DFT results

indium monoarsenide, Sn$_{As}$, charge state +1, 2 unpaired electrons, free-carrier scattering neglected, defect concentration 1 × 10²⁰ cm⁻³ | HSE06 (partly with r²SCAN force constants) + T-matrix and Boltzmann transport (remark: the same calculation in r2SCAN missed its lab check on dopants that give free carriers; the defect's scattering is probably a little low; leaves out scattering by the defect's spin or reorientation; rough, as its electronic state depends on the k-points) | lattice contribution to the thermal conductivity at 200 K 17.4 W/m-K | lattice contribution to the thermal conductivity at 400 K 10.1 W/m-K | lattice contribution to the thermal conductivity at 600 K 7.12 W/m-K
Cl_O defect in a-In-Ga-O (In/Ga = 1/5), averaged over sites | DD-PBE0 (remark: a learned potential made the glass; not checked against measurements; some of its traps are shallow in r2SCAN, and may ionise in a larger cell) | transition level (+1/-1) below E$_c$ -0.05 eV
a-InZnO (In:Zn = 1:2), O atom (bonded to 1 In and 3 Zn; 3.68 Å from the defect) at an O vacancy holding two H (charge 0; as two H on metals; the missing O was bonded to 1 In and 3 Zn; nearest metals Zn at 1.9 Å, Zn at 2.0 Å, In at 2.1 Å, Zn at 2.7 Å and Zn at 2.9 Å) | LAK on r²SCAN geometries (remark: such values missed their lab check; a learned potential made the glass; the sign means little, as η is near 1) | electric quadrupole coupling constant C_Q of the O-17 nucleus -2.62 MHz
CoF$_2$ (110) surface, reaction Co* + 2 F* + SiCl4(g) → Co vacancy + CoFCl(g) + SiFCl3(g) at a top Co atom (originally bonded to 5 F), 1.25 nm² supercell | r²SCAN+rVV10 (remark: this method missed its lab check on which materials etch) | overall ΔE per removed atom 3.42 eV
α-cristobalite SiO2(101) with 4.9 single silanols per nm², B atom (in a molecule with no bond to the surface; bonded to 3 O) of intact adsorbed B(OEt)3, coverage 0.61 per nm² | HSE06 ΔSCF on r²SCAN+rVV10 geometries (remark: its lab check passed, but had no case like this) | B 1s core-level binding energy (CLBE, from the surface's pre-adsorption vacuum level, aligned to one measured peak) 198.49 eV
Nb monomer on bare AlN(10-10), unreacted with the surface | GGA-PBEsol (remark: the same calculation in r2SCAN+rVV10 missed its lab check; the program warned about an electronic state) | binding energy relative to the free atom (positive = bound) 4.39 eV
monoclinic hafnium(IV) oxide in P2$_1$/c, Ta$_{Hf}$-N$_{i}$ complex, charge 0, on the O site with 3 Hf at 2.04 to 2.14 Å, atom: O with 1 N at 1.49 Å, 1 Ta at 2.02 Å and 2 Hf at 2.18 to 2.67 Å, part of the defect | PBEsol ΔSCF on r²SCAN geometries (remark: such values missed their lab check) | ΔE$_B$(O 1s) relative to the perfect-crystal O site average 1.41 eV
clean NiAl(110) surface, ordered monolayer of the phosphonic acid C6H2F5O3P (R-PO(OH)2 → RPO3H* + ½ H2, R = pentafluorophenyl), molecules packed at 2.89 per nm², 1 to a cell | optB88-vdW on rev-vdW-DF2 geometries (remark: not checked against measurements) | ΔE$_{rxn}$ per molecule (vs uncoated surface + gas, negative if favourable) -2.86 eV
α-aluminum(III) oxide, Rh$_{i}$, charge +2, spin 1/2, about Ci symmetry, nucleus: Al with 6 O at 1.80 to 2.09 Å and 1 Rh at 2.27 Å, 2.27 Å from the atom with the most spin, mean of 2 alike | DD-PBE0 on HSE06 geometries (remark: the isotropic part lacks core polarization) | ²⁷Al isotropic hyperfine coupling constant -11.7 MHz | ²⁷Al anisotropic hyperfine constant b (A∥ = a + 2b) 0.81 MHz
4H-carborundum, Cl$_{C}$-O$_{i}$ complex, 4H polytype, +3 charge state, C site with 4 Si neighbors at 1.88–1.90 Å | r²SCAN | Bader charge of one Si atom 1.9 Å from the defect center 2.73 e | Bader charge of one C atom 2.1 Å from the defect center -1.52 e | Bader charge of one Si atom 2.3 Å from the defect center 2.70 e | Bader charge of one C atom 2.5 Å from the defect center -2.71 e | Bader charge of one Si atom 2.6 Å from the defect center 2.86 e | Bader charge of one Si atom 2.7 Å from the defect center 2.70 e
a-InZnO (In:Zn = 1:1), O atom (bonded to 4 In; 3.35 Å from the defect) at interstitial H (charge -1; as H on metal; nearest metals Zn at 1.6 Å, Zn at 1.7 Å, In at 3.3 Å, Zn at 3.5 Å and In at 3.6 Å) | HSE06 on r²SCAN geometries (remark: such values missed their lab check; a learned potential made the glass; usually not the lowest form at this charge) | electric quadrupole coupling constant C_Q of the O-17 nucleus -2.72 MHz
reaction HCl* → Cl* + H* on Si-terminated TaSi$_2$(10-12) precovered with 5.2 Cl per nm², supercell area of 1.53 nm² | RPBE//rev-vdW-DF2 | E$_a$ from the adsorbed reactant 0.43 eV | reverse barrier referenced to the products adsorbed separately 1.61 eV | transition-state destabilization relative to the clean surface, both energies referenced to the gas (positive = less stable) 0.22 eV